Computed values

* tungsten on the silicon site near the Si4O5N2/silicon(001) interface, 1.4 Å from interface 2 in a-Si4O5N2, coordinated by 1 N and 3 O: hybrid DFT (HSE06) (remark: one site in one model) total spin magnetization in charge state 0 0.00 μB, W–O bond length, the shortest bond of the W atom, in charge state 0 1.823 Å, IAO charge on the tungsten atom (q = 0) 1.39 e
* extra O atom at an interstitial site near the amorphous HfO2/amorphous Al2O3 interface, layer: amorphous HfO2, distance from interface 1: 1.8 Å, bonded atoms: 2 Al + 1 O (charge +2), 4 Al (charge -2): hybrid DFT (HSE06) (remark: one site in one model; its depth differs with its charge) total spin magnetization in charge state +1 1 μB, shortest interatomic distance from the O atom to a bonded neighbor, O, charge state +1 1.322 Å, IAO charge on the oxygen atom (q = +1) -0.30 e, largest atomic Hirshfeld spin population, on O, charge state +1 0.65 μB
* N-decorated V_O near the interface between the (001) face of monoclinic HfO2 and amorphous SiO2, within monoclinic HfO2, 1.5 Å away from interface no. 1: hybrid DFT (HSE06) (remark: one site in one model) total spin magnetization in charge state +5 0.00 μB, N–O bond length, the shortest bond of the N atom, in charge state +5 1.225 Å, IAO charge on the nitrogen atom (q = +5) 0.34 e
* an N dangling bond (backed by two Ga and one Al) with added F near the interface of Si3N4 on the polar faces of Al0.25Ga0.75N, 1.1 Å into the Al0.25Ga0.75N from interface 2, the N face, (000-1), of Al0.25Ga0.75N against Si3N4: hybrid DFT (HSE06) (remark: one site in one model) total spin magnetization in charge state +1 1 μB, F–N bond length, the shortest bond of the F atom, in charge state +1 1.436 Å, IAO charge on the fluorine atom (q = +1) -0.22 e, largest atomic Hirshfeld spin population, on N, charge state +1 0.53 μB
* Ga_Si near the SiO2/GaN polar-face interfaces, 5.9 Å into amorphous SiO2 from interface 1 (Ga face, (0001), of GaN), site bonded to 4 O: hybrid DFT (HSE06) (remark: one site in one model) total spin magnetization in charge state -1 0.00 μB, Ga–O bond length, the shortest bond of the Ga atom, in charge state -1 1.795 Å, IAO charge on the gallium atom (q = -1) 1.24 e
* interstitial O defect in the near-interface region of a SiO2/4H-SiC(11-20) stack, 7.4 Å into 4H-SiC from interface 2, bonded to 1 C + 2 Si at charge +2 and to 4 Si at charge -2: hybrid DFT (HSE06) (remark: one site in one model; its depth differs with its charge) total spin magnetization in charge state -2 0.00 μB, O–Si bond length, the shortest bond of the O atom, in charge state -2 1.763 Å, IAO charge on the oxygen atom (q = -2) -0.90 e
* near-interfacial P_Si defect with H incorporated in HfO2-on-Si(001), 8.5 Å inside the Si from interface 1, where its top (001) surface meets HfO2: hybrid DFT (HSE06) (remark: one site in one model; the passivant doesn't stay bonded at the defect) total spin magnetization in charge state 0 0.00 μB
* S atom taking the place of an N dangling-bond atom backed by two Si and one Ga, near the interface of Si3N4 deposited on polar-face GaN, 1.4 Å from the Ga-face GaN (0001) interface (interface 1) into the amorphous Si3N4: hybrid DFT (HSE06) (remark: one site in one model) total spin magnetization in charge state 0 0.00 μB, S–Si bond length, the shortest bond of the S atom, in charge state 0 2.206 Å, IAO charge on the sulfur atom (q = 0) -0.24 e